| Compound | Space group | Functional | Bulk modulus B0 [GPa] | measured |
|---|---|---|---|---|
| Ba6IrO2 | C2/c | r2SCAN+rVV10 | 10 | - |
| Hf3Fe2Si3 | Cmcm | r²SCAN | 159 | - |
| SnAl4O7 | Pmn21, No. 31 | r²SCAN | 53 | - |
| CsSbTe2 | R-3m, No. 166 | r2SCAN+rVV10 | 30 | - |
| Na2PbC4O8 | C2/c, No. 15 | r²SCAN | 33 | - |
| Fe4Ba4O11 | Cmmm, No. 65 | r²SCAN | 116 | - |
| B2 AgMg | - | r²SCAN | 71 | bulk modulus = 66.2 GPa (beta', single crystal, 250 K, from single-crystal elastic constants) |
| SnCd2Pr | P4/mmm, No. 123 | r2SCAN+rVV10 | 63 | - |
| Ni5La2B4 | C2/m, No. 12 | r2SCAN+rVV10 | 152 | - |
| VIr8Cu8Sr15O48 | P1, No. 1 | r2SCAN+U | 118 | - |
| Zr3Ba4O10 | I4/mmm, No. 139 | r²SCAN | 138 | - |
| Zr2BS | R-3m, No. 166 | r2SCAN+rVV10 | 148 | - |
| Ru13Mn3 | Amm2, No. 38 | r²SCAN | 253 | - |
| Sc4BS3 | Cmmm | r2SCAN+rVV10 | 107 | - |
| ScBiS3 | P21/m, No. 11 | r2SCAN+rVV10 | 38 | - |
| Ti4ZrN | C2/c, No. 15 | r²SCAN | 135 | - |